Relaxed structures from a DFT study of these cases:
- MoO2Cl2 adsorbed on a full inhibitor layer of (dimethylamino)trimethylsilane (bound by SiMe3(NMe2) + H* → SiC3H9* + C2H7N; 2.8 per nm²) on hydroxylated wurtzite ZnO(0001), with 5.6 bridging OH per nm²
- the reaction MoO2Cl2 → MoO2Cl* + Cl* at a full inhibitor layer of (dimethylamino)trimethylsilane (bound by SiMe3(NMe2) + H* → SiC3H9* + C2H7N; 2.8 per nm²) on hydroxylated wurtzite ZnO(0001), with 5.6 bridging OH per nm²
- the reaction O-[C3H9Si]* + MoO2Cl2 → O-MoOCl2(O[C3H9Si])* at a full inhibitor layer of (dimethylamino)trimethylsilane (bound by SiMe3(NMe2) + H* → SiC3H9* + C2H7N; 2.8 per nm²) on hydroxylated wurtzite ZnO(0001), with 5.6 bridging OH per nm²
- MoO2Cl2 adsorbed on a full inhibitor layer of (dimethylamino)trimethylsilane (bound by SiMe3(NMe2) + H* → SiC3H9* + C2H7N; 2.8 per nm²), less one molecule per cell, on hydroxylated wurtzite ZnO(0001), with 5.6 bridging OH per nm²
- the reaction MoO2Cl2 → MoO2Cl* + Cl* at a full inhibitor layer of (dimethylamino)trimethylsilane (bound by SiMe3(NMe2) + H* → SiC3H9* + C2H7N; 2.8 per nm²), less one molecule per cell, on hydroxylated wurtzite ZnO(0001), with 5.6 bridging OH per nm²
- the reaction O-[C3H9Si]* + MoO2Cl2 → O-MoOCl2(O[C3H9Si])* at a full inhibitor layer of (dimethylamino)trimethylsilane (bound by SiMe3(NMe2) + H* → SiC3H9* + C2H7N; 2.8 per nm²), less one molecule per cell, on hydroxylated wurtzite ZnO(0001), with 5.6 bridging OH per nm²

They can include metastable forms and reference structures, such as a clean host or a free molecule. Learned potentials proposed many of the starting structures, and made any amorphous part.

A slab (C12H48O72Si4Zn64), relaxed in r2SCAN+rVV10 with the first 72 atoms held:
200
Lattice="12.9027 0 0 -6.4513 11.174 0 0 0 27.5" pbc="T T F"
H -0.041 1.796 6
H 6.411 1.796 6
H -1.653 4.59 6
H 4.798 4.59 6
H -3.266 7.383 6
H 3.185 7.383 6
H -4.879 10.177 6
H 1.572 10.177 6
O -0.044 1.796 6.964
O 3.194 1.811 6.997
O 6.407 1.796 6.964
O 9.645 1.811 6.997
O -1.657 4.589 6.964
O 1.581 4.605 6.997
O 4.794 4.589 6.964
O 8.033 4.605 6.997
O -3.27 7.383 6.964
O -0.032 7.398 6.997
O 3.182 7.383 6.964
O 6.42 7.398 6.997
O -4.883 10.176 6.964
O -1.644 10.192 6.997
O 1.569 10.176 6.964
O 4.807 10.192 6.997
Zn 4.696 0.817 7.592
Zn 11.148 0.817 7.592
Zn 1.662 0.919 7.625
Zn 8.113 0.919 7.625
Zn 3.084 3.61 7.592
Zn 9.535 3.61 7.592
Zn 0.049 3.712 7.625
Zn 6.5 3.712 7.625
Zn 1.471 6.404 7.592
Zn 7.922 6.404 7.592
Zn -1.564 6.506 7.625
Zn 4.887 6.506 7.625
Zn -0.142 9.197 7.592
Zn 6.309 9.197 7.592
Zn -3.177 9.299 7.625
Zn 3.275 9.299 7.625
O 1.54 0.836 9.559
O 7.991 0.836 9.559
O 4.808 0.884 9.586
O 11.26 0.884 9.586
O -0.073 3.629 9.559
O 6.379 3.629 9.559
O 3.196 3.677 9.586
O 9.647 3.677 9.586
O -1.686 6.423 9.559
O 4.766 6.423 9.559
O 1.583 6.471 9.586
O 8.034 6.471 9.586
O -3.298 9.216 9.559
O 3.153 9.216 9.559
O -0.03 9.264 9.586
O 6.421 9.264 9.586
Zn 3.163 1.796 10.166
Zn 9.615 1.796 10.166
Zn 1.551 4.59 10.166
Zn 8.002 4.59 10.166
Zn -0.062 7.383 10.166
Zn 6.389 7.383 10.166
Zn -1.675 10.177 10.166
Zn 4.776 10.177 10.166
Zn -0.034 1.787 10.272
Zn 6.417 1.787 10.272
Zn -1.647 4.58 10.272
Zn 4.804 4.58 10.272
Zn -3.26 7.374 10.272
Zn 3.191 7.374 10.272
Zn -4.873 10.168 10.272
Zn 1.578 10.168 10.272
O 3.122 1.761 12.123
O 9.576 1.768 12.123
O 7.95 4.546 12.133
O 1.508 4.553 12.128
O -0.099 7.349 12.122
O 6.346 7.353 12.122
O -1.724 10.13 12.133
O 4.73 10.146 12.128
O -0.021 1.807 12.23
O 6.428 1.814 12.232
O -1.632 4.6 12.235
O 4.822 4.602 12.23
O -3.245 7.395 12.233
O 3.201 7.4 12.228
O -4.853 10.185 12.229
O 1.591 10.194 12.236
Zn 4.77 0.845 12.668
Zn 11.219 0.855 12.684
Zn 3.16 3.644 12.675
Zn 9.606 3.647 12.683
Zn 1.545 6.437 12.681
Zn 7.993 6.435 12.666
Zn -0.068 9.228 12.68
Zn 6.383 9.238 12.673
Zn 8.017 0.874 12.949
Zn 4.785 6.449 12.946
Zn -1.655 6.453 12.948
Zn 1.562 0.857 12.951
Zn -0.047 3.648 12.957
Zn 6.389 3.651 12.976
Zn -3.285 9.234 12.972
Zn 3.175 9.24 12.957
O 4.752 0.813 14.592
O 11.192 0.842 14.61
O 3.152 3.622 14.6
O 9.582 3.629 14.614
O 1.525 6.412 14.605
O 7.966 6.412 14.59
O -0.083 9.196 14.611
O 6.365 9.227 14.596
O 1.578 0.87 14.945
O 8.034 0.899 14.95
O -1.633 6.468 14.949
O 4.796 6.471 14.939
O -0.036 3.657 14.974
O 6.383 3.653 15.009
O -3.286 9.23 15.002
O 3.179 9.255 14.975
Zn 3.241 1.814 15.293
Zn 9.7 1.834 15.35
Zn 1.635 4.607 15.312
Zn 8.058 4.612 15.315
Zn 6.458 7.419 15.284
Zn -1.608 10.184 15.306
Zn 4.849 10.208 15.314
Zn 0.033 7.402 15.351
Zn -1.804 4.519 15.504
Zn -3.435 7.274 15.543
Zn 1.42 10.119 15.488
Zn -0.198 1.695 15.556
Zn 6.232 1.692 15.567
Zn 4.627 4.512 15.572
Zn 3.022 7.283 15.558
Zn -5.053 10.087 15.584
O -0.225 10.977 16.65
O 3.021 5.381 16.662
O 9.431 5.424 16.653
O 6.23 10.987 16.666
O 4.51 2.493 16.793
O 11.038 2.566 16.774
O 1.373 8.092 16.781
O 7.716 8.133 16.777
H 2.922 5.312 17.616
H 9.357 5.402 17.611
H -0.319 10.904 17.603
H 6.129 10.929 17.619
H 2.277 0.529 17.818
H 6.924 5.249 17.787
H 5.454 6.228 17.79
H -2.669 10.782 17.811
H 3.456 9.995 17.943
H 0.152 4.498 17.968
H 1.988 10.967 18.031
H -1.336 5.426 18.14
C 3.242 0.408 18.326
Si 4.182 2.043 18.329
C 6.412 6.07 18.301
Si 7.433 7.656 18.313
Si 11.161 2.941 18.359
Si 1.514 8.505 18.353
H 8.754 3.622 18.538
C -0.79 4.561 18.526
H -0.917 9.1 18.46
C 2.503 10.107 18.473
H 2.151 3.458 18.641
H -2.993 7.467 18.567
H 5.465 9.111 18.8
H 6.493 1.233 18.948
H 0.236 1.523 18.941
H 3.474 7.081 18.979
C 9.464 3.06 19.15
C 3.072 3.278 19.203
C -3.85 7.384 19.24
C -0.176 8.691 19.151
H 3.029 0.059 19.342
H 11.618 0.687 19.315
C -0.778 1.656 19.328
H 9.046 2.057 19.277
H 6.185 5.73 19.316
H 1.941 6.261 19.338
C 6.434 8.922 19.27
C 5.749 1.924 19.352
H 6.229 2.907 19.399
H 3.579 4.236 19.35
C 2.455 7.226 19.35
H 6.97 9.872 19.351
H -0.549 7.713 19.471
H 2.738 10.361 19.511
H -0.531 4.772 19.569
H 9.105 6.402 19.721
H -3.709 8.132 20.025
H -0.152 9.333 20.036
H 9.499 3.523 20.14
H 2.781 2.909 20.191
H 6.238 8.572 20.288
H 5.532 1.617 20.379
H -0.688 1.958 20.376
H 2.532 7.538 20.397

A slab (C12Cl2H48MoO74Si4Zn64), relaxed in r2SCAN+rVV10 with the first 72 atoms held:
205
Lattice="12.9027 0 0 -6.4513 11.174 0 0 0 32.5" pbc="T T F"
H -0.041 1.796 6
H 6.411 1.796 6
H -1.653 4.59 6
H 4.798 4.59 6
H -3.266 7.383 6
H 3.185 7.383 6
H -4.879 10.177 6
H 1.572 10.177 6
O -0.044 1.796 6.964
O 3.194 1.811 6.997
O 6.407 1.796 6.964
O 9.645 1.811 6.997
O -1.657 4.589 6.964
O 1.581 4.605 6.997
O 4.794 4.589 6.964
O 8.033 4.605 6.997
O -3.27 7.383 6.964
O -0.032 7.398 6.997
O 3.182 7.383 6.964
O 6.42 7.398 6.997
O -4.883 10.176 6.964
O -1.644 10.192 6.997
O 1.569 10.176 6.964
O 4.807 10.192 6.997
Zn 4.696 0.817 7.592
Zn 11.148 0.817 7.592
Zn 1.662 0.919 7.625
Zn 8.113 0.919 7.625
Zn 3.084 3.61 7.592
Zn 9.535 3.61 7.592
Zn 0.049 3.712 7.625
Zn 6.5 3.712 7.625
Zn 1.471 6.404 7.592
Zn 7.922 6.404 7.592
Zn -1.564 6.506 7.625
Zn 4.887 6.506 7.625
Zn -0.142 9.197 7.592
Zn 6.309 9.197 7.592
Zn -3.177 9.299 7.625
Zn 3.275 9.299 7.625
O 1.54 0.836 9.559
O 7.991 0.836 9.559
O 4.808 0.884 9.586
O 11.26 0.884 9.586
O -0.073 3.629 9.559
O 6.379 3.629 9.559
O 3.196 3.677 9.586
O 9.647 3.677 9.586
O -1.686 6.423 9.559
O 4.766 6.423 9.559
O 1.583 6.471 9.586
O 8.034 6.471 9.586
O -3.298 9.216 9.559
O 3.153 9.216 9.559
O -0.03 9.264 9.586
O 6.421 9.264 9.586
Zn 3.163 1.796 10.166
Zn 9.615 1.796 10.166
Zn 1.551 4.59 10.166
Zn 8.002 4.59 10.166
Zn -0.062 7.383 10.166
Zn 6.389 7.383 10.166
Zn -1.675 10.177 10.166
Zn 4.776 10.177 10.166
Zn -0.034 1.787 10.272
Zn 6.417 1.787 10.272
Zn -1.647 4.58 10.272
Zn 4.804 4.58 10.272
Zn -3.26 7.374 10.272
Zn 3.191 7.374 10.272
Zn -4.873 10.168 10.272
Zn 1.578 10.168 10.272
O 9.609 1.787 12.111
O 7.973 4.543 12.128
O -0.091 7.35 12.129
O 6.359 7.346 12.121
O 4.755 10.148 12.115
O -0.017 1.787 12.189
O 3.13 1.809 12.157
O 6.424 1.779 12.24
O -1.637 4.634 12.203
O 1.542 4.553 12.151
O -3.247 7.397 12.226
O 3.187 7.407 12.235
O -4.856 10.182 12.22
O -1.734 10.167 12.151
O 1.569 10.172 12.213
O 4.797 4.576 12.314
Zn 4.742 0.863 12.741
Zn 11.239 0.856 12.693
Zn 9.645 3.659 12.72
Zn 1.526 6.433 12.726
Zn 8.012 6.432 12.687
Zn -0.092 9.221 12.713
Zn 6.393 9.235 12.687
Zn 3.115 3.636 12.846
Zn 8.07 0.849 12.882
Zn 1.554 0.86 12.925
Zn -0.08 3.634 12.879
Zn 6.445 3.62 12.906
Zn 4.786 6.488 12.892
Zn 3.182 9.284 12.904
Zn -1.656 6.459 12.986
Zn -3.292 9.226 12.971
O 11.237 0.816 14.604
O 9.649 3.652 14.634
O 7.938 6.367 14.601
O -0.143 9.22 14.635
O 6.367 9.177 14.609
O 4.718 0.936 14.703
O 1.585 6.392 14.668
O 8.162 0.858 14.84
O -0.098 3.544 14.803
O 1.54 0.855 14.88
O 3.135 3.669 14.907
O -1.654 6.501 14.942
O 4.751 6.496 14.948
O 3.216 9.341 14.893
O 6.438 3.583 15.002
O -3.324 9.245 14.98
Zn 4.796 4.586 15.165
Zn 9.781 1.856 15.33
Zn -1.643 10.234 15.277
Zn 4.894 10.217 15.339
Zn 6.44 1.621 15.409
Zn 1.436 4.575 15.388
Zn 8.14 4.595 15.356
Zn 6.485 7.402 15.351
Zn 3.004 7.476 15.363
Zn 3.128 1.762 15.478
Zn 0.008 7.381 15.469
Zn -5.055 10.112 15.536
Zn 1.403 10.116 15.548
Zn -0.199 1.704 15.594
Zn -3.445 7.257 15.596
Zn -1.706 4.521 15.696
O 6.372 0.006 16.624
O 9.472 5.406 16.678
O 1.327 8.352 16.67
O 6.296 10.961 16.667
O 11.081 2.577 16.793
O 7.742 7.98 16.835
Cl 0.302 5.191 17.303
H 4.048 7.497 17.364
O 3.285 1.655 17.493
H 5.62 5.797 17.458
H -1.763 9.752 17.469
H 6.383 0.058 17.584
H 9.395 5.363 17.635
H -3.542 9.619 17.57
H 6.215 10.912 17.624
H 8.462 1.378 17.672
H 8.224 3.124 17.817
H 7.15 4.987 17.836
H 3.028 6.08 17.774
H 3.248 2.592 17.95
H 3.227 10.339 17.882
C 3.325 7.084 18.09
C -2.644 9.984 18.073
C 6.457 5.766 18.164
Si 1.88 8.261 18.225
C 8.715 2.256 18.274
Si 7.326 7.432 18.334
Si 10.575 2.55 18.37
H 5.345 8.951 18.525
Si 3.681 0.556 18.716
C 2.587 9.934 18.676
H 5.894 1.688 18.782
O 3.328 3.789 18.803
H -2.092 5.044 18.834
H -3.154 7.089 18.944
H 1.81 10.673 18.879
H 11.314 0.21 18.976
H 3.883 6.965 19.017
H -2.539 9.369 18.973
H 6.03 5.436 19.116
C 6.172 8.645 19.167
C 11.452 1.225 19.345
H 8.263 2.115 19.26
H -0.249 8.644 19.345
H -0.386 1.475 19.366
C -2.037 4.1 19.372
H 0.109 6.906 19.364
H 1.418 0.051 19.485
C 5.301 1.087 19.476
C -4.102 7.204 19.473
C 0.544 7.898 19.464
H 6.719 9.541 19.468
H 3.201 9.864 19.579
H 5.899 0.227 19.796
H -1.042 4.06 19.822
C 2.309 0.466 19.961
H 8.67 6.324 20.108
H -3.996 8.062 20.141
H 5.739 8.218 20.076
H 10.137 4.127 20.19
H 11.113 1.24 20.385
H 2.012 1.409 20.415
H 5.132 1.705 20.359
Mo 2.612 4.174 20.382
O 1.04 3.513 20.491
H 0.943 7.984 20.476
O 2.53 5.863 20.598
H -3.853 10.96 20.768
Cl 3.911 3.316 22.073

A slab (C12Cl2H48MoO74Si4Zn64), relaxed in r2SCAN+rVV10 with the first 72 atoms held:
205
Lattice="12.9027 0 0 -6.4513 11.174 0 0 0 32.5" pbc="T T F"
H -0.041 1.796 6
H 6.411 1.796 6
H -1.653 4.59 6
H 4.798 4.59 6
H -3.266 7.383 6
H 3.185 7.383 6
H -4.879 10.177 6
H 1.572 10.177 6
O -0.044 1.796 6.964
O 3.194 1.811 6.997
O 6.407 1.796 6.964
O 9.645 1.811 6.997
O -1.657 4.589 6.964
O 1.581 4.605 6.997
O 4.794 4.589 6.964
O 8.033 4.605 6.997
O -3.27 7.383 6.964
O -0.032 7.398 6.997
O 3.182 7.383 6.964
O 6.42 7.398 6.997
O -4.883 10.176 6.964
O -1.644 10.192 6.997
O 1.569 10.176 6.964
O 4.807 10.192 6.997
Zn 4.696 0.817 7.592
Zn 11.148 0.817 7.592
Zn 1.662 0.919 7.625
Zn 8.113 0.919 7.625
Zn 3.084 3.61 7.592
Zn 9.535 3.61 7.592
Zn 0.049 3.712 7.625
Zn 6.5 3.712 7.625
Zn 1.471 6.404 7.592
Zn 7.922 6.404 7.592
Zn -1.564 6.506 7.625
Zn 4.887 6.506 7.625
Zn -0.142 9.197 7.592
Zn 6.309 9.197 7.592
Zn -3.177 9.299 7.625
Zn 3.275 9.299 7.625
O 1.54 0.836 9.559
O 7.991 0.836 9.559
O 4.808 0.884 9.586
O 11.26 0.884 9.586
O -0.073 3.629 9.559
O 6.379 3.629 9.559
O 3.196 3.677 9.586
O 9.647 3.677 9.586
O -1.686 6.423 9.559
O 4.766 6.423 9.559
O 1.583 6.471 9.586
O 8.034 6.471 9.586
O -3.298 9.216 9.559
O 3.153 9.216 9.559
O -0.03 9.264 9.586
O 6.421 9.264 9.586
Zn 3.163 1.796 10.166
Zn 9.615 1.796 10.166
Zn 1.551 4.59 10.166
Zn 8.002 4.59 10.166
Zn -0.062 7.383 10.166
Zn 6.389 7.383 10.166
Zn -1.675 10.177 10.166
Zn 4.776 10.177 10.166
Zn -0.034 1.787 10.272
Zn 6.417 1.787 10.272
Zn -1.647 4.58 10.272
Zn 4.804 4.58 10.272
Zn -3.26 7.374 10.272
Zn 3.191 7.374 10.272
Zn -4.873 10.168 10.272
Zn 1.578 10.168 10.272
O 9.603 1.782 12.113
O 1.535 4.55 12.148
O 7.975 4.542 12.129
O 6.354 7.344 12.124
O -0.093 7.35 12.125
O 4.754 10.147 12.113
O -1.726 10.165 12.143
O -0.015 1.78 12.191
O 3.126 1.81 12.154
O 6.429 1.783 12.238
O -1.639 4.626 12.203
O -3.251 7.398 12.224
O 3.185 7.409 12.233
O -4.849 10.181 12.219
O 1.57 10.176 12.215
O 4.799 4.585 12.312
Zn 4.745 0.861 12.725
Zn 11.236 0.856 12.693
Zn 9.643 3.654 12.725
Zn 1.525 6.432 12.718
Zn 8.011 6.432 12.688
Zn -0.09 9.221 12.718
Zn 6.397 9.238 12.68
Zn 3.117 3.641 12.837
Zn 8.065 0.85 12.899
Zn 1.556 0.855 12.936
Zn -0.083 3.626 12.884
Zn 6.443 3.623 12.909
Zn 4.778 6.494 12.902
Zn 3.181 9.285 12.905
Zn -1.658 6.456 12.975
Zn -3.281 9.23 12.973
O 11.227 0.815 14.602
O 9.65 3.639 14.64
O 7.934 6.362 14.604
O -0.136 9.21 14.637
O 6.367 9.183 14.6
O 4.719 0.934 14.675
O 1.581 6.388 14.656
O -0.105 3.527 14.811
O 1.549 0.846 14.896
O 8.14 0.852 14.868
O 3.137 3.687 14.885
O -1.656 6.493 14.928
O 3.212 9.342 14.893
O 6.434 3.587 15.001
O 4.731 6.514 14.971
O -3.296 9.253 14.972
Zn 4.798 4.599 15.183
Zn 9.77 1.844 15.347
Zn 6.483 7.407 15.336
Zn -1.629 10.242 15.308
Zn 4.892 10.215 15.335
Zn 6.412 1.621 15.415
Zn 3.137 1.778 15.447
Zn 1.435 4.571 15.379
Zn 8.148 4.59 15.356
Zn 2.982 7.482 15.382
Zn 0.006 7.368 15.456
Zn -5.046 10.086 15.55
Zn 1.399 10.106 15.548
Zn -0.204 1.687 15.596
Zn -3.436 7.263 15.583
Zn -1.706 4.516 15.701
O -0.154 11.143 16.623
O 9.496 5.405 16.678
O 1.36 8.314 16.664
O 6.284 10.96 16.667
O 11.045 2.537 16.819
O 7.786 8.044 16.784
Cl 0.304 5.199 17.284
O 3.526 1.808 17.42
H 7.011 5.139 17.433
H 5.466 6.01 17.472
H 6.262 0.017 17.583
H 9.42 5.379 17.637
H -3.721 9.821 17.566
H -1.942 9.798 17.637
H 6.184 10.899 17.621
H 8.304 1.589 17.705
H 3.967 7.634 17.703
H 3.579 2.745 17.856
H 8.214 3.344 17.924
C 6.413 5.861 17.999
H 2.828 10.519 17.982
H 2.975 6.203 18.081
C -2.85 10.129 18.148
C 8.648 2.424 18.328
Si 7.369 7.458 18.271
Si 1.7 8.314 18.286
Si 10.53 2.522 18.39
C 3.207 7.227 18.388
H 5.45 9.031 18.593
Si 3.582 0.727 18.722
H 11.086 0.103 18.847
O 3.733 3.916 18.771
H -3.094 7.159 18.832
C 2.216 10.049 18.76
H 6.156 5.385 18.947
H -0.677 8.169 18.906
H -2.035 4.973 18.979
H 1.372 10.714 18.956
H 1.228 0.346 19.127
H 5.87 1.616 19.084
H -2.896 9.545 19.075
C 6.306 8.693 19.181
C 11.214 1.066 19.338
H 8.217 2.275 19.322
C -1.871 3.993 19.424
C -4.048 7.078 19.358
H 3.686 7.191 19.369
C 0.26 7.84 19.365
H -0.627 1.228 19.531
H 0.203 6.768 19.545
H 6.895 9.568 19.466
C 1.995 0.911 19.661
C 5.152 1.044 19.678
H 1.665 1.947 19.733
H -0.808 3.947 19.673
H 2.819 10.031 19.671
H 8.788 6.069 19.776
H 5.622 0.103 19.983
H 5.914 8.253 20.102
H -4.002 7.759 20.211
H 10.725 0.993 20.313
H 0.344 8.339 20.335
H 10.476 3.954 20.367
Mo 3.348 4.403 20.436
O 1.83 5.18 20.477
H 4.946 1.618 20.583
H 2.063 0.521 20.678
O 3.255 3.014 21.419
Cl 4.986 5.755 21.351

A slab (C12Cl2H48MoO74Si4Zn64), relaxed in r2SCAN+rVV10 with the first 72 atoms held:
205
Lattice="12.9027 0 0 -6.4513 11.174 0 0 0 32.5" pbc="T T F"
H -0.041 1.796 6
H 6.411 1.796 6
H -1.653 4.59 6
H 4.798 4.59 6
H -3.266 7.383 6
H 3.185 7.383 6
H -4.879 10.177 6
H 1.572 10.177 6
O -0.044 1.796 6.964
O 3.194 1.811 6.997
O 6.407 1.796 6.964
O 9.645 1.811 6.997
O -1.657 4.589 6.964
O 1.581 4.605 6.997
O 4.794 4.589 6.964
O 8.033 4.605 6.997
O -3.27 7.383 6.964
O -0.032 7.398 6.997
O 3.182 7.383 6.964
O 6.42 7.398 6.997
O -4.883 10.176 6.964
O -1.644 10.192 6.997
O 1.569 10.176 6.964
O 4.807 10.192 6.997
Zn 4.696 0.817 7.592
Zn 11.148 0.817 7.592
Zn 1.662 0.919 7.625
Zn 8.113 0.919 7.625
Zn 3.084 3.61 7.592
Zn 9.535 3.61 7.592
Zn 0.049 3.712 7.625
Zn 6.5 3.712 7.625
Zn 1.471 6.404 7.592
Zn 7.922 6.404 7.592
Zn -1.564 6.506 7.625
Zn 4.887 6.506 7.625
Zn -0.142 9.197 7.592
Zn 6.309 9.197 7.592
Zn -3.177 9.299 7.625
Zn 3.275 9.299 7.625
O 1.54 0.836 9.559
O 7.991 0.836 9.559
O 4.808 0.884 9.586
O 11.26 0.884 9.586
O -0.073 3.629 9.559
O 6.379 3.629 9.559
O 3.196 3.677 9.586
O 9.647 3.677 9.586
O -1.686 6.423 9.559
O 4.766 6.423 9.559
O 1.583 6.471 9.586
O 8.034 6.471 9.586
O -3.298 9.216 9.559
O 3.153 9.216 9.559
O -0.03 9.264 9.586
O 6.421 9.264 9.586
Zn 3.163 1.796 10.166
Zn 9.615 1.796 10.166
Zn 1.551 4.59 10.166
Zn 8.002 4.59 10.166
Zn -0.062 7.383 10.166
Zn 6.389 7.383 10.166
Zn -1.675 10.177 10.166
Zn 4.776 10.177 10.166
Zn -0.034 1.787 10.272
Zn 6.417 1.787 10.272
Zn -1.647 4.58 10.272
Zn 4.804 4.58 10.272
Zn -3.26 7.374 10.272
Zn 3.191 7.374 10.272
Zn -4.873 10.168 10.272
Zn 1.578 10.168 10.272
O 9.61 1.746 12.117
O 3.117 1.784 12.114
O 7.961 4.532 12.132
O 1.493 4.579 12.136
O 6.373 7.349 12.116
O 4.759 10.116 12.125
O -0.048 1.825 12.229
O 6.414 1.816 12.221
O -1.63 4.598 12.224
O 4.836 4.582 12.219
O -3.268 7.42 12.221
O -0.097 7.38 12.162
O 3.225 7.37 12.225
O -1.726 10.132 12.155
O -4.868 10.189 12.245
O 1.578 10.194 12.234
Zn 11.234 0.813 12.721
Zn 4.756 0.859 12.67
Zn 9.616 3.628 12.674
Zn 3.156 3.669 12.668
Zn 7.997 6.421 12.69
Zn 1.562 6.451 12.698
Zn 6.388 9.207 12.746
Zn -0.074 9.266 12.738
Zn 1.549 0.884 12.908
Zn 8.018 0.898 12.898
Zn -1.707 6.443 12.892
Zn 4.835 6.426 12.93
Zn 3.184 9.23 12.913
Zn 6.398 3.647 12.989
Zn -0.051 3.656 12.976
Zn -3.299 9.239 12.999
O 11.221 0.704 14.644
O 4.71 0.864 14.589
O 9.637 3.57 14.594
O 3.123 3.701 14.584
O 8.026 6.357 14.601
O 1.552 6.52 14.658
O 6.411 9.125 14.681
O -0.053 9.271 14.735
O 1.558 0.951 14.887
O 8.022 0.977 14.88
O 4.907 6.388 14.899
O -1.696 6.473 14.888
O 3.129 9.211 14.885
O 6.411 3.637 15.015
O -0.037 3.696 14.995
O -3.312 9.249 15.047
Zn -0.06 7.402 15.076
Zn 9.746 1.775 15.324
Zn 3.214 1.894 15.275
Zn 8.117 4.554 15.308
Zn 1.619 4.671 15.346
Zn 6.543 7.327 15.43
Zn 4.864 10.081 15.438
Zn -1.656 10.259 15.373
Zn 1.506 10.28 15.395
Zn -1.789 4.501 15.519
Zn 3.216 7.262 15.483
Zn -5.029 10.193 15.479
Zn -0.215 1.672 15.598
Zn 6.216 1.728 15.579
Zn 4.637 4.487 15.613
Zn -3.453 7.241 15.652
O 9.572 5.286 16.646
O 3 5.464 16.631
O 6.389 10.949 16.672
O -0.384 11.171 16.679
O 11.087 2.41 16.764
O 4.41 2.662 16.799
O 7.826 7.658 16.994
H -1.127 8.877 17.316
O 2.252 10.486 17.43
O 1.35 7.838 17.454
Cl 4.314 8.433 17.525
H 2.035 0.863 17.623
H 9.496 5.256 17.603
H 2.895 5.505 17.585
H 6.358 10.788 17.62
H -0.353 11.139 17.639
H -1.604 7.245 17.797
H 5.266 6.056 17.898
H -2.982 11.03 17.856
H 8.438 3.338 18.025
H 6.615 4.91 17.996
H -2.723 8.599 18.035
C -1.672 8.302 18.071
H 8.458 1.585 18.21
C 2.915 0.711 18.259
Si 3.962 2.272 18.326
Si 10.758 2.452 18.368
Mo 2.014 9.089 18.409
H 1.996 3.796 18.512
C 6.166 5.8 18.456
Si 7.458 7.167 18.515
C 8.897 2.517 18.582
H -1.47 4.862 18.592
H 11.019 0.016 18.828
C 2.872 3.574 19.128
H -0.206 3.765 19.141
C -1.287 3.932 19.136
H 2.538 0.427 19.246
H 6.175 9.226 19.192
H -0.433 0.91 19.323
C 11.376 0.942 19.287
H 6.042 1.168 19.271
H 3.413 4.505 19.318
O 0.482 9.582 19.348
H 6.077 2.918 19.421
H 8.908 5.258 19.366
H -3.079 6.766 19.427
C 5.423 2.044 19.475
H 5.858 5.511 19.467
C 8.829 6.337 19.529
H 8.599 2.617 19.63
C 7.012 8.646 19.577
H -5.018 9.305 19.638
Si -0.879 8.662 19.736
H 0.308 6.495 19.967
H 2.508 3.211 20.094
H -1.592 4.091 20.173
H 11.021 0.948 20.322
Cl 3.08 8.615 20.423
H -2.185 10.661 20.369
H 5.076 1.961 20.509
H 8.543 6.449 20.581
C -0.305 7.129 20.612
H 6.757 8.344 20.596
C -1.94 9.708 20.838
H -1.16 6.532 20.94
H -2.876 9.192 21.069
H 0.286 7.39 21.492
H -1.425 9.915 21.779
